Simulation summary

hydrogenated amorphous SiCN with 39 atomic percent hydrogen (simulated as Si$_{36}$N$_{22}$C$_{28}$H$_{54}$), reaction Si-C + HF → Si-F + H-C of one molecule with one Si-C bond, lowest identified by screening such bonds by rev-vdW-DF2 on r2SCAN+rVV10 geometries (remark: the same calculation in r2SCAN+rVV10 missed its lab check on reaction energies; the glass is a bond-switching model) -> reaction energy (from the free gas and the empty glass, negative if favourable) -2.42 eV
Al(C$_{2}$H$_{5}$)Cl* → AlCl* + C$_{2}$H$_{5}$* on Al/Ir-terminated IrAl(110) by r2SCAN+rVV10//rev-vdW-DF2 (remark: this method puts whole depositions too far uphill) -> reaction energy (each species adsorbed separately) -0.29 eV
clean Si(001)-2×1, strained by −3.0% in its plane, reaction As (second layer) + Si (top layer) → As (top layer) + Si (second layer) (direct exchange between the top two layers; the two bonded atoms swap places directly, with no adatom or vacancy to help), 2.22 nm² cell by rev-vdW-DF2//r2SCAN+rVV10 (remark: not checked against measurements; a bare dimer is flat rather than buckled in some state) -> reaction energy -0.93 eV
otherwise bare Si(001)-(2×1) with one Sb atom immediately beneath the site, reaction H* + H* → H2(g) (recombinative desorption) at the two atoms of one dimer (Si-H and Si-H), 2.36 nm² supercell by rev-vdW-DF2//r2SCAN+rVV10 (remark: not checked against measurements) -> reaction energy (to the separated products) 1.85 eV, reaction energy (to the adsorbed products, before desorption) 1.78 eV, desorption energy of the gaseous product 0.07 eV